According to r2SCAN, an O atom (bonded to 2 In and 2 Zn; 3.07 Å from the defect) at interstitial H (charge -1; as H on metal; nearest metals In at 1.7 Å, Ga at 2.7 Å, Zn at 3.0 Å, Zn at 3.3 Å and Ga at 3.5 Å) in low-density amorphous InGaZnO4 (5.24 g/cm³) (remark: such values missed their lab check; a learned potential made the glass; usually not the lowest form at this charge; the sign means little, as η is near 1) has a C_Q(¹⁷O) of 3.54 MHz and an EFG asymmetry parameter η of 0.94.